Simulation summary

According to RPBE, Ag (fcc) Σ=3 asymmetric tilt boundary, GB planes (55-1)/(117), rotation axis [1-10] (remark: the same calculation in r2SCAN missed its lab check; a lower structure may exist) has a γGB of 0.255 J/m2. According to r²SCAN, the Σ5 (210)[001] symmetric tilt grain boundary in rock-salt TiN (remark: not checked against measurements) has a γGB of 1.81 J/m2 and an interfacial excess volume per unit area of 0.96 Å. At the RPBE level, the Σ97 (978)[11-2] symmetric tilt grain boundary in bcc W (remark: the same calculation in r2SCAN missed its lab check) shows a γGB of 2.434 J/m2. According to GGA-PBEsol, the Σ29 (423)[11-2] symmetric tilt grain boundary in CsCl-type RhAl (remark: not checked against measurements) has a γGB of 1.579 J/m2. According to GGA-PBEsol, the Σ5 (210)[001] symmetric tilt grain boundary in β-Sn (remark: the same calculation in r2SCAN missed its lab check; sensitive to the k-points) has a γGB of 0.176 J/m2. At the RPBE level, the asymmetric 21.8° grain boundary (1 -5 3)/(1 -17 5) (Σ21) in fcc Al (remark: not checked against measurements; sensitive to the k-points) shows a γGB of 0.42 J/m2. According to RPBE, the Σ31 (651)[-111] symmetric tilt grain boundary in bcc Ta (remark: the same calculation in r2SCAN missed its lab check; may depend on the cell's size) has a γGB of 1.014 J/m2. According to r²SCAN, the Σ17 (530)[001] symmetric tilt grain boundary in C11b MoSi2 (remark: not checked against measurements) has a γGB of 1.778 J/m2 and an interfacial excess volume per unit area of 0.19 Å. According to GGA-PBEsol, the (312) twin boundary in θ-CuAl2 (remark: not checked against measurements) has a γGB of 0.338 J/m2. According to r²SCAN, the Σ7 (0001) twist grain boundary in hcp Ru (remark: this method missed its lab check) has a γGB of 1.160 J/m2 and a grain boundary excess volume per unit area of 0.14 Å. At the r²SCAN level, the Σ21 (111) twist grain boundary in fcc Ir (remark: this method missed its lab check) shows a γGB of 0.913 J/m2 and an interfacial excess volume per unit area of 0.13 Å. According to r²SCAN, the Σ7 (0001) twist grain boundary in hcp Re (remark: this method missed its lab check) has a γGB of 0.88 J/m2 and an interfacial excess volume per unit area of 0.06 Å. According to GGA-PBEsol, the asymmetric Σ3 (110)/(114) tilt boundary about [1-10] in rock-salt-structured HfN (remark: not checked against measurements; a lower structure may exist) has a γGB of 1.196 J/m2. At the HSE06 level, the Σ3 (55-7)/(-1-13)[1-10] asymmetric tilt grain boundary in diamond-cubic Si (remark: not checked against measurements; a lower structure may exist; the boundary was relaxed in a higher electronic state) shows a γGB of 0.637 J/m2. According to GGA-PBEsol, (10-13)[1-210] symmetric tilt grain boundary in hcp Os (remark: the same calculation in r2SCAN missed its lab check) has a γGB of 0.952 J/m2. At the RPBE level, the Σ7 (321)[-111] symmetric tilt grain boundary in CsCl-type NiAl (remark: not checked against measurements) shows a γGB of 0.896 J/m2. At the RPBE level, the Σ21 (4-21)[11-2] symmetric tilt grain boundary in rock-salt TiC (remark: not checked against measurements) shows a γGB of 2.235 J/m2. According to RPBE, the asymmetric 90° grain boundary (0 0 -1)/(2 -1 0) in D022 Al3Ti (remark: not checked against measurements) has a γGB of 1.27 J/m2. According to r²SCAN, the asymmetric 52.2° grain boundary (3 -4 0)/(2 -11 10) (Σ75) in fcc Rh (remark: not checked against measurements) has a γGB of 1.53 J/m2. According to r²SCAN, the asymmetric 48.9° grain boundary (1 -4 0)/(-10 -2 7) (Σ51) in fcc Cu (remark: not checked against measurements) has a γGB of 0.99 J/m2. At the GGA-PBEsol level, the (30-31) twin boundary in WC-type TaN (remark: not checked against measurements) shows a γGB of 2.532 J/m2. According to HSE06, the Σ99 (557)[1-10] symmetric tilt grain boundary in diamond-cubic Ge (remark: not checked against measurements; a lower structure may exist; may depend on the cell's size) has a γGB of 0.386 J/m2. At the r²SCAN level, the Σ51 (117)[1-10] symmetric tilt grain boundary in fluorite NiSi2 (remark: not checked against measurements; a lower structure may exist; may depend on the cell's size) shows a γGB of 0.923 J/m2 and an interfacial excess volume per unit area of 0.56 Å. According to GGA-PBEsol, the Σ57 (774)[1-10] symmetric tilt grain boundary in bcc Mo (remark: the same calculation in r2SCAN missed its lab check) has a γGB of 2.136 J/m2. At the RPBE level, the (41-52) twin boundary of WC (WC structure) (remark: not checked against measurements) shows a γGB of 3.605 J/m2. At the RPBE level, the Σ83 (735)[11-2] symmetric tilt grain boundary in fcc Au (remark: the same calculation in r2SCAN missed its lab check) shows a γGB of 0.306 J/m2. According to r²SCAN, the Σ27 (552)[1-10] symmetric tilt grain boundary in CsCl-type IrAl (remark: not checked against measurements; a lower structure may exist) has a γGB of 1.556 J/m2 and an interfacial excess volume per unit area of 0.54 Å. According to RPBE, the Σ3 (111)[1-10] symmetric tilt grain boundary in bcc Nb (remark: the same calculation in r2SCAN missed its lab check; a lower structure of the clean boundary exists) has a γGB of 1.299 J/m2. At the RPBE level, the Σ7 (21-30)[0001] symmetric tilt grain boundary in AlB2-type TiB2 (remark: not checked against measurements) shows a γGB of 2.606 J/m2. According to RPBE, a (22-43) twin boundary in MoP with the WC structure (remark: not checked against measurements) has a γGB of 1.739 J/m2. According to r²SCAN, the asymmetric Σ3 (22-1)/(001) tilt boundary about [1-10] in rock-salt-structured MgO (remark: not checked against measurements) has a γGB of 2.450 J/m2 and a grain boundary excess volume per unit area of 0.91 Å. At the HSE06 level, the (01-12) twin boundary in corundum Al2O3 (remark: not checked against measurements) shows a γGB of 0.726 J/m2.